Formula & Symmetry & Theory & Remark & Result \\
\hline
RaNb2O6 & P21/c & HSE06 & - & computed smallest direct band-gap energy E$_{g}$,dir 4.61 eV; computed band-gap energy (incl. SOC) 4.10 eV; computed direct band gap with SOC 4.57 eV \\
rhombohedral CoSnO$_{3}$ (cobalt metastannate) & R3c & r2SCAN+U & - & band gap pressure coefficient 19.9 meV/GPa; computed hydrostatic deformation potential of the gap (dE_g/dlnV) -3.80 eV; computed rate of change of the minimum vertical gap with the natural logarithm of volume -3.92 eV; volume dependence of the magnetic moment, ∂ln m/∂ln V 0.08; bulk modulus 191 GPa \\
tetragonal AlIn$_{4}$Mg$_{15}$ & P4/mmm & r2SCAN & metallic, and in good metals electrons carry most of the heat & bulk modulus divided by modulus of rigidity 1.90; longitudinal sound velocity 4.90 km s⁻¹; transverse acoustic velocity 2.72 km s⁻¹; average speed of sound 3.03 km s⁻¹; Debye temperature (Θ$_{D}$) 322 K; minimum lattice thermal conductivity 0.73 W m-1 K-1 \\
tetragonal BaIn$_{8}$Mg$_{4}$ & I4/mmm & r2SCAN & - & bulk modulus K 41 GPa \\